{"formula": "cubic copper(I) telluride (Cu2Te)", "sg": "#225", "case": "at 3 GPa", "xc": "PET-OMat-S (machine-learned potential)", "lowest optical phonon at the zone centre (negative if imaginary) [cm⁻¹]": 102.5}
{"formula": "orthorhombic Ni2AlAs", "sg": "#26", "case": "+3% biaxial strain in the (100) plane", "xc": "PW91", "volume [Å³/atom]": 14.0}